DFT results

Task: estimate the revTPSS result for the neutral V_O defect (site 3 of 4) in Ge2 O8 Si1 Sn1 (P2, monoclinic) (24-atom supercell, elemental reference states) (remark: doubtful: it includes the strain energy of another functional's geometry).
Answer: formation energy E_f 3.3 eV

Task: estimate the r2SCAN result for Mg4Zn3CdTe8 (R3m) (remark: doubtful: it includes the strain energy of another functional's geometry).
Answer: formation energy referenced to the R3m phases of MgCdTe2 and MgZnTe2 1.998 meV per atom